{"compound": "monoclinic HfO2", "space_group": "P2_1/c", "system": "substitutional S on the O site", "method": "HSE06", "remark": "the host may rearrange around S_O(+6); S_O(+6) may not be converged", "net spin moment (charge +6) [μB]": 0}